We ran LDA on the (010) surface of MgCd2O3 (space group Cc) (10.4 Å film) and found that its ionization energy is 5.84 eV.
We ran HISS on a (001) thin film of RbNaCdO₂ (approximately 7 Å thick, indexed in the ordered unit cell, with Tl on the outermost Rb sites) and found that its ionization energy is 5.07 eV.
We ran vdW-DF3-opt2 on a (010)-oriented surface of orthorhombic HCdOF (space group #31) (11.0 Å slab) and found that its ionization energy is 7.16 eV.
When a (112̄0)-oriented surface of trigonal CsCdTlCl₆ (space group #149) (10.2 Å slab) is calculated with HSE, the ionization energy is 8.18 eV.
When a (010)-oriented surface of monoclinic KRuO₃ (space group #14) (8.2 Å slab) is calculated with N12-SX (remark: doubtful), the ionization energy is 5.35 eV.
When a (100)-oriented surface of tetragonal AgCd₂AlSe₄ (space group #121) (15.0 Å slab) is calculated with HISS, the ionization energy is 6.86 eV.
When the (010) surface of Al3PAs2 (space group Cmc21) (10.3 Å film) is calculated with LDA, the ionization energy is 5.50 eV.
We ran HSE06+D3 on a two-dimensional (2D) nanosheet of trigonal Y₂CI₂ (space group #164) (2-layer stack) and found that its ionization energy is 5.61 eV.
When a (110)-oriented surface of orthorhombic Sr₂SnO₄ (space group #64) (5.2 Å slab) is calculated with HISS, the ionization energy is 5.89 eV.
When a (100)-oriented surface of orthorhombic Pb₄CdS₅ (space group #71) (8.2 Å slab) is calculated with HISS (remark: doubtful: the cells may differ in a second way, such as a distortion that only some of them made, so their differences needn't come from the stated change), the ionization energy is 5.33 eV.
When a (010)-oriented surface of orthorhombic ScIn₂N₃ (space group #71) (11.6 Å slab) is calculated with GGA-PBEsol, the ionization energy is 4.22 eV.
We ran r2SCAN+rVV10 on a two-dimensional (2D) nanosheet of trigonal GeTe (space group #156) (3-layer stack) (remark: doubtful) and found that its ionization energy is 4.85 eV.
We ran r²SCAN on a (112̄0)-oriented surface of rhombohedral Cd₅SSeTe₃ (space group #160) (8.9 Å slab) and found that its ionization energy is 5.74 eV.
When a (100)-oriented surface of tetragonal Ag₂CdSiS₄ (space group #121) (11.0 Å slab) is calculated with GGA-PBEsol, the ionization energy is 6.17 eV.
We ran rSCAN on a (112̄0)-oriented surface of rhombohedral KLiTlSb (space group #160) (9.4 Å slab) and found that its ionization energy is 3.55 eV.
We ran r²SCAN on a (100)-oriented surface of orthorhombic Cs₃AgF₄ (space group #71) (6.0 Å slab) and found that its ionization energy is 2.93 eV.
We ran r2SCAN+rVV10 on a sheet of TiSn3S3Se5 (space group Pm) (1 layer) (remark: doubtful) and found that its ionization energy is 6.36 eV.
We ran HSE on a (110) thin film of Na₂LiCoH₆ (≈7 Å thick, H → F substitution at the outermost H sites) and found that its ionization energy is 7.35 eV.
We ran r²SCAN on a (100)-oriented surface of tetragonal NaLiSeO₄ (space group #82) (5.3 Å slab) and found that its ionization energy is 6.86 eV.
We ran r2SCAN+SOC on a (112̄0)-oriented surface of trigonal InB₂P₂As (space group #156) (7.0 Å slab) and found that its ionization energy is 5.15 eV.
We ran HSE06+D3(BJ) on a two-dimensional (2D) nanosheet of trigonal PoSbBr (space group #156) (2-layer stack) (remark: doubtful) and found that its ionization energy is 6.75 eV.
When a sheet of Sb4S2SeTe3 (space group Cm) (1 layer) is calculated with HSE06+D3(BJ) (remark: doubtful), the ionization energy is 6.22 eV.
We ran optPBE-vdW on a (112̄0)-oriented surface of trigonal GaPbIO₆ (space group #149) (7.8 Å slab) and found that its ionization energy is 7.30 eV.
When a (112̄0)-oriented surface of rhombohedral BaLaNO (space group #160) (11.3 Å slab) is calculated with GGA-PBEsol, the ionization energy is 2.12 eV.
When a (0001)-oriented surface of hexagonal Ca₃InN₃ (space group #176) (5.0 Å slab) is calculated with HISS+SOC, the ionization energy is 4.74 eV.
We ran HSE on a (110)-oriented surface of tetragonal ZrNbO₄ (space group #109) (4.8 Å slab) and found that its ionization energy is 4.58 eV.
When the (11-20) surface of Na3LaCl6 (space group R-3) (14.0 Å film) is calculated with GGA-PBEsol, the ionization energy is 6.92 eV.
When a (010)-oriented surface of monoclinic BaAuBiSe₃ (space group #11) (6.4 Å slab) is calculated with HSE (remark: doubtful: the cells may differ in a second way, such as a distortion that only some of them made, so their differences needn't come from the stated change), the ionization energy is 4.69 eV.
When a (112̄0)-oriented surface of trigonal ordered ZnS₀.₂₅Se₀.₇₅ (space group #156) (9.8 Å slab) is calculated with r²SCAN, the ionization energy is 6.10 eV.
We ran HSE12s on a (100)-oriented surface of tetragonal Mg₂AgAlS₄ (space group #121) (14.2 Å slab) and found that its ionization energy is 6.99 eV.
When a (100)-oriented surface of triclinic Li₅CuO₄ (space group #2) (13.2 Å slab) is calculated with PBEsol+U+D3(BJ), the ionization energy is 4.46 eV.
When a (112̄0)-oriented surface of rhombohedral ordered In₀.₅Ga₀.₅F₃ (space group #148) (10.3 Å slab) is calculated with GAM, the ionization energy is 9.60 eV.